* gas-phase dissociation SeH(SiMe3) → Se(SiMe3) + H: r2SCAN-D4//ωB97X-D3(BJ) (remark: not checked against measurements) D_0 3.24 eV
* gas-phase dissociation SnH(OMe)2 → Sn(OMe)2 + H: CCSD(T)//ωB97X-D3(BJ) (remark: not checked against measurements) D_0 0.86 eV
* bond scission in a free Rh(CO)3(NO) molecule to form Rh(CO)3 and NO: B2GP-PLYP-D3(BJ)//ωB97X-D3(BJ) (remark: not checked against measurements) D_0 2.32 eV
* bond scission in a free (CF3)2CHOH molecule to form CF3CHOH and CF3, parent molecule: hexafluoroisopropanol: PBE0-D3(BJ)//ωB97X-D3(BJ) (remark: not checked against measurements) D_0 3.56 eV